Relaxed structures from a DFT study of the reaction As(CH3)3(g) → As(CH3)2* + CH3* (dissociative adsorption; As(CH3)2 goes to the Sb atom and CH3 to the Ga atom) at two bonded surface atoms (bare Ga and bare Sb) on clean GaSb(110)

They can include metastable forms and reference structures, such as a clean host or a free molecule. Learned potentials proposed many of the starting structures, and made any amorphous part.

A slab (AsC3Ga30H21Sb30), relaxed in r2SCAN+rVV10 with the first 24 atoms held:
85
Lattice="12.9505 0 0 0 12.2098 0 0 0 27.5" pbc="T T F"
H 2.158 3.586 6
H 6.475 3.586 6
H 10.792 3.586 6
H 2.158 9.691 6
H 6.475 9.691 6
H 10.792 9.691 6
H 0 0.906 6.122
H 4.317 0.906 6.122
H 8.634 0.906 6.122
H 0 7.011 6.122
H 4.317 7.011 6.122
H 8.634 7.011 6.122
Ga 0 0 7.404
Ga 4.317 0 7.404
Ga 8.634 0 7.404
Sb 2.158 4.579 7.404
Sb 6.475 4.579 7.404
Sb 10.792 4.579 7.404
Ga 0 6.105 7.404
Ga 4.317 6.105 7.404
Ga 8.634 6.105 7.404
Sb 2.158 10.684 7.404
Sb 6.475 10.684 7.404
Sb 10.792 10.684 7.404
Ga 2.158 2.974 9.515
Ga 6.475 2.977 9.524
Ga 10.792 2.974 9.521
Ga 2.165 9.075 9.517
Ga 6.47 9.072 9.513
Ga 10.789 9.073 9.514
Sb -0.001 1.446 9.573
Sb 4.317 1.449 9.572
Sb 8.632 1.447 9.576
Sb 4.317 7.542 9.589
Sb 0.001 7.557 9.574
Sb 8.631 7.552 9.574
Sb 2.16 4.489 11.691
Sb 6.476 4.49 11.71
Sb 10.796 4.491 11.704
Ga 0.004 6.023 11.707
Ga 4.318 6.023 11.741
Ga 8.634 6.02 11.708
Sb 2.16 10.579 11.707
Sb 6.47 10.571 11.705
Sb 10.783 10.569 11.706
Ga 4.321 12.113 11.695
Ga 8.627 12.108 11.7
Ga 12.941 12.096 11.686
Sb 4.329 1.488 13.817
Sb 8.63 1.482 13.826
Sb 12.946 1.455 13.811
Ga 2.148 2.989 13.879
Ga 6.48 3.038 13.942
Ga 10.796 3.002 13.912
Sb 4.307 7.525 13.915
Sb 0.009 7.56 13.872
Sb 8.624 7.563 13.865
Ga 2.18 9.097 13.927
Ga 6.45 9.087 13.924
Ga 10.794 9.093 13.932
Ga 12.94 5.531 15.529
Ga 8.608 5.559 15.548
Ga 0.002 11.692 15.512
Ga 4.347 11.713 15.497
Ga 8.672 11.7 15.499
Ga 4.27 5.741 15.862
Sb 2.13 4.192 16.22
Sb 2.183 10.435 16.25
Sb 6.507 10.426 16.238
Sb 6.454 4.274 16.293
Sb 10.773 4.259 16.274
Sb 10.807 10.39 16.277
H 1.66 7.826 18.019
As 3.947 6.766 18.199
H 4.501 9.198 18.538
H 1.55 6.177 18.694
C 2.103 7.115 18.716
H 5.938 8.197 18.808
C 4.869 8.282 18.993
H 3.894 4.444 19.175
H 5.482 5.191 19.435
C 4.407 5.36 19.463
H 2.094 7.532 19.723
H 4.667 8.283 20.064
H 4.099 5.665 20.462

A slab (AsC3Ga30H21Sb30), relaxed in r2SCAN+rVV10 with the first 24 atoms held:
85
Lattice="12.9505 0 0 0 12.2098 0 0 0 27.5" pbc="T T F"
H 2.158 3.586 6
H 6.475 3.586 6
H 10.792 3.586 6
H 2.158 9.691 6
H 6.475 9.691 6
H 10.792 9.691 6
H 0 0.906 6.122
H 4.317 0.906 6.122
H 8.634 0.906 6.122
H 0 7.011 6.122
H 4.317 7.011 6.122
H 8.634 7.011 6.122
Ga 0 0 7.404
Ga 4.317 0 7.404
Ga 8.634 0 7.404
Sb 2.158 4.579 7.404
Sb 6.475 4.579 7.404
Sb 10.792 4.579 7.404
Ga 0 6.105 7.404
Ga 4.317 6.105 7.404
Ga 8.634 6.105 7.404
Sb 2.158 10.684 7.404
Sb 6.475 10.684 7.404
Sb 10.792 10.684 7.404
Ga 2.159 2.974 9.515
Ga 6.475 2.977 9.523
Ga 10.792 2.973 9.52
Ga 2.166 9.074 9.517
Ga 6.47 9.072 9.513
Ga 10.789 9.073 9.513
Sb 0 1.446 9.573
Sb 4.317 1.449 9.572
Sb 8.632 1.447 9.575
Sb 4.317 7.542 9.589
Sb 0.001 7.557 9.574
Sb 8.632 7.552 9.573
Sb 2.16 4.49 11.691
Sb 6.477 4.49 11.709
Sb 10.796 4.49 11.703
Ga 0.004 6.023 11.707
Ga 4.319 6.023 11.742
Ga 8.635 6.02 11.707
Sb 2.161 10.578 11.707
Sb 6.471 10.571 11.705
Sb 10.785 10.569 11.706
Ga 4.322 12.112 11.695
Ga 8.629 12.108 11.699
Ga 12.942 12.096 11.686
Sb 4.329 1.49 13.816
Sb 8.631 1.48 13.826
Sb 12.947 1.454 13.813
Ga 2.148 2.99 13.88
Ga 6.482 3.037 13.941
Ga 10.796 3 13.912
Sb 4.308 7.525 13.916
Sb 0.01 7.56 13.872
Sb 8.625 7.564 13.864
Ga 2.181 9.097 13.928
Ga 6.451 9.088 13.925
Ga 10.794 9.092 13.933
Ga 12.942 5.531 15.529
Ga 8.611 5.56 15.547
Ga 0.002 11.69 15.513
Ga 4.346 11.716 15.496
Ga 8.673 11.699 15.5
Ga 4.274 5.74 15.863
Sb 2.132 4.192 16.221
Sb 2.185 10.435 16.249
Sb 6.506 10.427 16.239
Sb 6.457 4.272 16.291
Sb 10.774 4.258 16.272
Sb 10.808 10.388 16.278
H 1.731 7.923 18.123
As 3.968 6.758 18.21
H 1.543 6.222 18.631
H 4.553 9.181 18.558
C 2.136 7.128 18.748
H 5.977 8.162 18.829
C 4.909 8.258 19.011
H 3.889 4.431 19.174
H 5.493 5.149 19.413
C 4.422 5.337 19.458
H 2.137 7.442 19.792
H 4.703 8.259 20.082
H 4.135 5.643 20.464

A slab (AsC3Ga30H21Sb30), relaxed in r2SCAN+rVV10 with the first 24 atoms held:
85
Lattice="12.9505 0 0 0 12.2098 0 0 0 27.5" pbc="T T F"
H 2.158 3.586 6
H 6.475 3.586 6
H 10.792 3.586 6
H 2.158 9.691 6
H 6.475 9.691 6
H 10.792 9.691 6
H 0 0.906 6.122
H 4.317 0.906 6.122
H 8.634 0.906 6.122
H 0 7.011 6.122
H 4.317 7.011 6.122
H 8.634 7.011 6.122
Ga 0 0 7.404
Ga 4.317 0 7.404
Ga 8.634 0 7.404
Sb 2.158 4.579 7.404
Sb 6.475 4.579 7.404
Sb 10.792 4.579 7.404
Ga 0 6.105 7.404
Ga 4.317 6.105 7.404
Ga 8.634 6.105 7.404
Sb 2.158 10.684 7.404
Sb 6.475 10.684 7.404
Sb 10.792 10.684 7.404
Ga 2.16 2.975 9.518
Ga 6.473 2.975 9.518
Ga 10.792 2.972 9.519
Ga 2.166 9.073 9.514
Ga 6.468 9.073 9.514
Ga 10.792 9.074 9.514
Sb 0.001 1.446 9.573
Sb 4.317 1.447 9.573
Sb 8.632 1.447 9.573
Sb 4.317 7.54 9.594
Sb 0.002 7.555 9.573
Sb 8.631 7.555 9.573
Sb 2.16 4.49 11.697
Sb 6.473 4.49 11.697
Sb 10.792 4.492 11.699
Ga 0.002 6.02 11.705
Ga 8.631 6.02 11.705
Sb 2.162 10.573 11.704
Sb 6.471 10.573 11.704
Sb 10.792 10.571 11.706
Ga 0 12.103 11.693
Ga 4.317 12.112 11.698
Ga 8.634 12.103 11.693
Ga 4.317 6.025 11.754
Sb 0.001 1.477 13.814
Sb 4.316 1.479 13.825
Sb 8.631 1.476 13.815
Ga 2.158 3.018 13.909
Ga 6.475 3.017 13.908
Ga 10.791 3.005 13.908
Sb 4.317 7.521 13.939
Sb 0.007 7.559 13.865
Sb 8.625 7.559 13.865
Ga 2.181 9.087 13.92
Ga 6.452 9.087 13.92
Ga 10.791 9.092 13.931
Ga 0.006 5.545 15.538
Ga 8.628 5.545 15.537
Ga 4.316 11.699 15.507
Ga 8.657 11.703 15.496
Ga 12.925 11.704 15.495
Ga 4.317 5.749 15.912
Sb 2.136 10.426 16.234
Sb 6.495 10.425 16.234
Sb 2.152 4.231 16.256
Sb 6.481 4.23 16.255
Sb 10.792 4.257 16.271
Sb 10.792 10.394 16.273
As 4.321 6.777 18.343
H 3.442 9.132 18.582
H 5.217 9.121 18.608
H 1.896 6.479 18.972
H 6.747 6.479 18.963
C 4.321 8.619 18.966
H 2.81 5.003 19.33
H 5.834 5.006 19.332
C 2.827 6.09 19.384
C 5.818 6.093 19.381
H 4.304 8.597 20.056
H 2.942 6.417 20.417
H 5.708 6.425 20.413

A slab (AsC3Ga30H21Sb30), relaxed in r2SCAN+rVV10 with the first 24 atoms held:
85
Lattice="12.9505 0 0 0 12.2098 0 0 0 27.5" pbc="T T F"
H 2.158 3.586 6
H 6.475 3.586 6
H 10.792 3.586 6
H 2.158 9.691 6
H 6.475 9.691 6
H 10.792 9.691 6
H 0 0.906 6.122
H 4.317 0.906 6.122
H 8.634 0.906 6.122
H 0 7.011 6.122
H 4.317 7.011 6.122
H 8.634 7.011 6.122
Ga 0 0 7.404
Ga 4.317 0 7.404
Ga 8.634 0 7.404
Sb 2.158 4.579 7.404
Sb 6.475 4.579 7.404
Sb 10.792 4.579 7.404
Ga 0 6.105 7.404
Ga 4.317 6.105 7.404
Ga 8.634 6.105 7.404
Sb 2.158 10.684 7.404
Sb 6.475 10.684 7.404
Sb 10.792 10.684 7.404
Ga 2.159 2.959 9.491
Ga 6.475 2.977 9.522
Ga 10.791 2.97 9.521
Ga 2.168 9.077 9.521
Ga 6.473 9.076 9.517
Ga 10.786 9.077 9.518
Sb -0.001 1.439 9.575
Sb 4.32 1.441 9.578
Sb 8.629 1.446 9.575
Sb 4.321 7.546 9.588
Sb 0 7.562 9.568
Sb 8.632 7.551 9.578
Sb 2.168 4.509 11.634
Sb 6.479 4.488 11.708
Sb 10.789 4.489 11.706
Ga 4.333 6.03 11.74
Ga 8.633 6.027 11.721
Ga 12.945 6.022 11.695
Sb 2.163 10.56 11.728
Sb 6.475 10.563 11.717
Sb 10.778 10.58 11.708
Ga 0 12.09 11.693
Ga 4.321 12.098 11.703
Ga 8.623 12.115 11.704
Sb -0.001 1.463 13.808
Sb 4.342 1.465 13.834
Sb 8.618 1.473 13.839
Ga 2.165 2.965 13.765
Sb 12.944 7.602 13.834
Ga 6.477 3.047 13.946
Ga 10.789 2.992 13.91
Sb 4.315 7.464 13.947
Sb 8.626 7.563 13.888
Ga 6.429 9.071 13.938
Ga 2.217 9.082 13.967
Ga 10.776 9.134 13.952
Ga 12.775 5.612 15.497
Ga 4.336 11.67 15.516
Ga 8.652 11.689 15.523
Ga 8.589 5.548 15.568
Ga 0.037 11.755 15.57
Sb 2.176 4.516 15.912
Ga 4.512 5.999 16.178
Sb 6.472 4.226 16.312
Sb 10.741 4.227 16.297
Sb 2.171 10.41 16.291
Sb 6.496 10.392 16.269
Sb 10.821 10.431 16.297
H 3.946 1.726 17.243
As 1.529 2.516 17.524
C 4.258 7.049 17.831
H 3.332 7.623 17.792
H 5.094 7.74 17.956
C 3.358 2.042 18.106
H 3.855 2.888 18.578
H 4.229 6.375 18.689
H 3.285 1.212 18.811
H 0.083 4.042 18.963
C 1.026 3.527 19.143
H 1.799 4.243 19.419
H 0.887 2.806 19.95

A slab (AsC3Ga30H21Sb30), relaxed in r2SCAN+rVV10 with the first 24 atoms held:
85
Lattice="12.9505 0 0 0 12.2098 0 0 0 27.5" pbc="T T F"
H 2.158 3.586 6
H 6.475 3.586 6
H 10.792 3.586 6
H 2.158 9.691 6
H 6.475 9.691 6
H 10.792 9.691 6
H 0 0.906 6.122
H 4.317 0.906 6.122
H 8.634 0.906 6.122
H 0 7.011 6.122
H 4.317 7.011 6.122
H 8.634 7.011 6.122
Ga 0 0 7.404
Ga 4.317 0 7.404
Ga 8.634 0 7.404
Sb 2.158 4.579 7.404
Sb 6.475 4.579 7.404
Sb 10.792 4.579 7.404
Ga 0 6.105 7.404
Ga 4.317 6.105 7.404
Ga 8.634 6.105 7.404
Sb 2.158 10.684 7.404
Sb 6.475 10.684 7.404
Sb 10.792 10.684 7.404
Ga 2.158 2.957 9.488
Ga 6.475 2.972 9.52
Ga 10.79 2.973 9.523
Ga 2.164 9.078 9.522
Ga 6.475 9.076 9.517
Ga 10.788 9.079 9.518
Sb 4.318 1.439 9.576
Sb 8.634 1.444 9.576
Sb 12.947 1.439 9.58
Sb 4.32 7.55 9.583
Sb 8.633 7.552 9.578
Sb 12.948 7.561 9.573
Sb 2.162 4.514 11.625
Sb 6.472 4.487 11.701
Sb 10.781 4.49 11.711
Ga 4.331 6.037 11.734
Ga 8.621 6.028 11.721
Ga 12.94 6.017 11.699
Sb 2.16 10.557 11.731
Sb 6.482 10.575 11.709
Sb 10.789 10.567 11.719
Ga 0.002 12.094 11.704
Ga 4.319 12.097 11.699
Ga 8.635 12.113 11.705
Sb 0.004 1.47 13.831
Sb 4.34 1.47 13.816
Sb 8.612 1.475 13.836
Ga 2.179 2.977 13.756
Ga 10.784 2.991 13.915
Ga 6.473 3.052 13.941
Sb 0.016 7.543 13.873
Sb 4.339 7.499 13.921
Sb 8.607 7.566 13.886
Ga 6.433 9.119 13.946
Ga 10.788 9.08 13.943
Ga 2.213 9.073 13.967
Ga 8.617 11.691 15.519
Ga 12.942 11.671 15.504
Ga 8.578 5.552 15.565
Ga 12.796 5.554 15.578
Ga 4.282 11.751 15.571
Sb 2.264 4.522 15.907
Ga 4.526 6.043 16.136
Sb 6.456 4.237 16.303
Sb 10.71 4.211 16.314
Sb 2.143 10.405 16.286
Sb 6.452 10.433 16.288
Sb 10.78 10.399 16.272
H 0.111 1.829 17.233
As 2.576 2.441 17.518
C 4.3 7.099 17.79
H 3.381 7.686 17.756
H 5.145 7.78 17.907
C 0.72 2.103 18.095
H 0.283 2.981 18.57
H 4.266 6.43 18.652
H 0.738 1.271 18.801
H 4.16 3.807 18.967
C 3.168 3.392 19.142
H 2.475 4.185 19.417
H 3.226 2.661 19.949

A slab (AsC3Ga30H21Sb30), relaxed in r2SCAN+rVV10 with the first 24 atoms held:
85
Lattice="12.9505 0 0 0 12.2098 0 0 0 27.5" pbc="T T F"
H 2.158 3.586 6
H 6.475 3.586 6
H 10.792 3.586 6
H 2.158 9.691 6
H 6.475 9.691 6
H 10.792 9.691 6
H 0 0.906 6.122
H 4.317 0.906 6.122
H 8.634 0.906 6.122
H 0 7.011 6.122
H 4.317 7.011 6.122
H 8.634 7.011 6.122
Ga 0 0 7.404
Ga 4.317 0 7.404
Ga 8.634 0 7.404
Sb 2.158 4.579 7.404
Sb 6.475 4.579 7.404
Sb 10.792 4.579 7.404
Ga 0 6.105 7.404
Ga 4.317 6.105 7.404
Ga 8.634 6.105 7.404
Sb 2.158 10.684 7.404
Sb 6.475 10.684 7.404
Sb 10.792 10.684 7.404
Ga 2.159 2.959 9.492
Ga 6.476 2.977 9.523
Ga 10.79 2.97 9.521
Ga 2.168 9.077 9.521
Ga 6.473 9.076 9.516
Ga 10.786 9.077 9.518
Sb 4.32 1.441 9.578
Sb 8.629 1.444 9.577
Sb 12.949 1.439 9.574
Sb 4.321 7.547 9.588
Sb 0 7.563 9.569
Sb 8.632 7.551 9.578
Sb 2.169 4.512 11.633
Sb 6.481 4.489 11.708
Sb 10.79 4.491 11.704
Ga 4.334 6.032 11.74
Ga 8.635 6.029 11.723
Ga 12.946 6.025 11.697
Sb 2.163 10.56 11.728
Sb 6.474 10.56 11.718
Sb 10.779 10.579 11.71
Ga -0.001 12.09 11.691
Ga 4.321 12.098 11.701
Ga 8.623 12.112 11.706
Sb 0 1.466 13.8
Sb 4.341 1.467 13.829
Sb 8.618 1.472 13.838
Ga 2.164 2.968 13.762
Sb 12.946 7.601 13.84
Ga 6.477 3.047 13.944
Ga 10.788 2.991 13.906
Sb 4.312 7.461 13.95
Sb 8.629 7.565 13.891
Ga 6.429 9.066 13.939
Ga 2.217 9.085 13.969
Ga 10.781 9.138 13.959
Ga 12.772 5.607 15.499
Ga 4.343 11.673 15.514
Ga 8.659 11.69 15.524
Ga 8.586 5.547 15.568
Ga 0.048 11.776 15.579
Sb 2.168 4.503 15.921
Ga 4.507 5.993 16.181
Sb 6.469 4.223 16.312
Sb 10.737 4.222 16.295
Sb 2.178 10.416 16.291
Sb 6.501 10.393 16.268
Sb 10.832 10.441 16.301
H 3.929 1.692 17.236
As 1.509 2.474 17.498
C 4.257 7.048 17.831
H 3.329 7.619 17.797
H 5.091 7.743 17.948
C 3.331 1.997 18.097
H 3.82 2.84 18.584
H 4.237 6.377 18.692
H 3.251 1.161 18.792
H 0.039 3.972 18.945
C 0.978 3.453 19.128
H 1.747 4.161 19.431
H 0.828 2.716 19.918
